First-principles data

Calculations on Sb substituting for Te (SbTe) (next to 3 Ga) in InGaSeTe (space group P3m1, no. 156) (1 out of 8) with PBE+D3(BJ) yield a substitutional energy of 1.06 eV.
With DFT (PBEsol), we obtain for In substituting for Si (InSi) (site 1 of 5) in Ge₇Si₅ (space group P3m1, no. 156) (1 out of 15) (remark: doubtful) a substitutional energy of 0.81 eV.
With DFT-LDA, we obtain for In substituting for Bi (InBi) (site 7 of 8) in ordered Bi₂S₁.₅Se₁.₅ (space group Pm, no. 6) (1 out of 16) a substitutional energy of -0.14 eV.
With WC, we obtain for Hg substituting for Al in GaAlNAs (space group R3m) (1 in 7) (remark: doubtful: it includes the strain energy of another functional's geometry) a substitutional energy of 0.31 eV.
With PET-OMat-S (machine-learned potential), we obtain for Bi substituting for Mo (BiMo) (site 2 of 2) in WMo₂ReS₈ (space group Pmm2, no. 25) (1 out of 4) (remark: doubtful: it includes the strain energy of another functional's geometry) a substitutional energy of 6.25 eV.
Calculations on Al substituting for Pb in Pb2Bi2Te5 (space group P-3m1) (1 in 8) with DFT (PBE) (remark: doubtful: it includes the strain energy of another functional's geometry) yield a substitutional energy of 0.31 eV.
Calculations on Ga substituting for Si (GaSi) in ZnSiN₂ (space group R3m, no. 160) (1 out of 7) with SCAN (remark: doubtful: it includes the strain energy of another functional's geometry) yield a substitutional energy of 1.04 eV.
Calculations on Ga substituting for Mg (GaMg) in Mg₂Mn₃AlSe₈ (space group R3̄m, no. 166) (1 out of 4) with SevenNet-0 (machine-learned potential) yield a substitutional energy of 1.05 eV.
With MACE-MPA-0 (machine-learned potential), we obtain for Pb substituting for Al (PbAl) in ordered In₀.₅Al₀.₅N (space group R3m, no. 160) (1 out of 7) a substitutional energy of 3.98 eV.
Calculations on As substituting for Na (AsNa) in cubic Laves phase Au₂Na (1 out of 8) with PBE+D3(BJ) (remark: doubtful: the cell isn't fully relaxed) yield a substitutional energy of 1.92 eV.
With DFT (PBE), we obtain for P substituting for C (PC) in TiC (space group P6₃/mmc, no. 194) (1 out of 16) (remark: doubtful) a substitutional energy of 0.61 eV.
Calculations on I substituting for Te (ITe) in WSeTe (space group P6₃mc, no. 186) (1 out of 8) with PBE+D3(BJ) yield a substitutional energy of 0.92 eV.
With PBEsol+D3(BJ), we obtain for F substituting for O (FO) (site 2 of 2) in CdZnSiO₄ (space group I2₁2₁2₁, no. 24) (1 out of 16) (remark: doubtful: it includes the strain energy of another functional's geometry) a substitutional energy of 0.93 eV.
With RPBE+D3, we obtain for Hg substituting for In (HgIn) (site 1 of 2) in In₃Ga₂AlP₆ (space group P1, no. 1) (1 out of 9) (remark: doubtful: it includes the strain energy of another functional's geometry) a substitutional energy of 1.64 eV.
With PET-OMat-S+D3(BJ) (machine-learned potential), we obtain for S substituting for Br (SBr) (next to 3 Pb) in Pb₂SnBr₂I₄ (space group P3m1, no. 156) (1 out of 8) a substitutional energy of 1.94 eV.
With AM05, we obtain for O substituting for N (next to 3 Si) in Ge3Si3N8 (space group R3) (1 in 16) (remark: doubtful: it includes the strain energy of another functional's geometry) a substitutional energy of 0.45 eV.